Computed values

zinc-blende MgSe [F-43m], +3% isotropic strain within the (110) plane / LDA / energy relative to the unstrained cell 10.94 meV/atom / mean in-plane stress, positive in tension 2.432 GPa
ZrSe2 (zirconium selenide) [R-3m], ε_biax = +1.5% in the (0001) plane, all other strains zero / LDA / energy relative to the unstrained cell 4.640 meV/atom / mean in-plane stress, positive in tension 2.019 GPa